Computed values

With MS-B86bl, we obtain for Ta2Si2CGe3 [Cmm2] an electronic density of states near the Fermi level (within about 0.2 eV) of 0.575 states/eV per atom.
With DFT (r2SCAN), we obtain for Cd7BeS6Se2 [P3m1] (ε_biax = -1% in the (11-20) plane) an effective mass of electrons of 0.17 m₀.